DFT results

DFT-PBE gives a sheet of MnBiSbTe4 (+3.6% biaxial strain in its plane) a mean nearest-neighbour (NN) spacing of 3.010 angstrom, a thickness excluding van der Waals radii of 10.37 angstrom, a shortest Bi–X distance (X in the first shell) of 3.071 angstrom and a longest Bi bond length in the first coordination shell of 3.338 angstrom.
DFT-PBEsol predicts that monoclinic GeSi2 (C2/m) (+3.6% uniaxial deformation along [100], cell otherwise fixed) has a mean nearest-neighbour (NN) spacing of 2.392 angstrom, a shortest Si–X distance (X in the first shell) of 2.374 angstrom and a longest Si bond length in the first coordination shell of 2.434 angstrom.
DFT-PBE predicts that a nanosheet of niobium(IV) selenide (ε_biax = +2% in plane) has a mean nearest-neighbour (NN) spacing of 2.632 angstrom, a thickness excluding van der Waals radii of 3.313 angstrom, a shortest Se–X distance (X in the first shell) of 2.632 angstrom and a longest Se bond length in the first coordination shell of 2.632 angstrom.
DFT-PBE gives tetragonal Li2FeCoP2 (P-4m2) (ε_biax = +1% in the (001) plane, all other strains zero) a mean nearest-neighbour (NN) spacing of 2.351 angstrom, a shortest Li–X distance (X in the first shell) of 2.613 angstrom and a longest Li bond length in the first coordination shell of 2.738 angstrom.
DFT-PBE predicts that monoclinic La2Y3LuO9 (Cm) (ε_biax = -3% in the (100) plane, all other strains zero) has a mean nearest-neighbour (NN) spacing of 2.244 angstrom, a shortest La–X distance (X in the first shell) of 2.277 angstrom and a longest La bond length in the first coordination shell of 2.789 angstrom.
DFT-r2SCAN gives Ru4PdNi3Si4 (Pm) (+1% uniaxial strain along [010], other dimensions held) a mean nearest-neighbour (NN) spacing of 2.366 angstrom, a shortest Ru–X distance (X in the first shell) of 2.323 angstrom and a longest Ru bond length in the first coordination shell of 2.942 angstrom.
DFT-PBE gives trigonal Cd3Zn3Se2Te4 (P3m1) (+3% uniaxial deformation along [1-100], cell otherwise fixed) a mean nearest-neighbour (NN) spacing of 2.662 angstrom, a shortest Te–X distance (X in the first shell) of 2.674 angstrom and a longest Te bond length in the first coordination shell of 2.865 angstrom.
DFT-PBE gives PdCuSnBi (Pmm2) (on the lattice of AuCuSnBi) a mean nearest-neighbour (NN) spacing of 2.766 angstrom and an average distance from the Pd site to its 8 nearest neighbors of 2.853 angstrom.